According to r2SCAN+rVV10, a Ba₂ZnO₃(001) (C2/c)/InP(100) (F4̄3m) junction, fit 2 has a work of separation of 0.983 J/m², a shortest distance across of 2.08 Å and an interface dipole of -2.17 eV.
At the r2SCAN+rVV10 level, a TmN(100) (Fm3̄m)/SnO₂(100) (P4₂/mnm) junction shows a work of separation of 0.959 J/m², a shortest distance across of 2.36 Å and an interface dipole of -2.11 eV.
According to r2SCAN+rVV10, a NbN(100) (Fm3̄m)/CoSi₂(111) (Fm3̄m) junction has a work of separation of 2.52 J/m², a shortest distance across of 1.85 Å and a contact potential of -2.27 eV.
At the r2SCAN+rVV10 level, a CsAgO(100) (I4/m)/InP(110) (F4̄3m) junction shows a work of separation of 0.589 J/m², a shortest distance across of 2.09 Å and an interface dipole of -2.68 eV.
At the r2SCAN+rVV10 level, a ScAl₃C₃(0001) (P6₃/mmc)/LaYO₃(110) (Pnma) junction shows a work of separation of 1.91 J/m², a shortest distance across of 2.02 Å and an interface dipole of 1.11 eV.
According to r2SCAN+rVV10, a BaO(100) (Fm3̄m)/NaCl(100) (Fm3̄m) junction has a work of separation of 0.571 J/m², a shortest distance across of 2.78 Å and an interface dipole of -1.36 eV.
At the r2SCAN+rVV10 level, a SiGe(110) (F4̄3m)/MgTe₂(110) (Pa3̄) junction shows a work of separation of 1.16 J/m², a shortest distance across of 2.61 Å and an interface dipole of 0.843 eV.
At the r2SCAN+rVV10 level, I4/mcm Ta5Si3(101) on Cmcm CrB(021), fit 2 shows a work of separation of 5.39 J/m², a shortest distance across of 2.33 Å and a contact potential of -0.494 eV.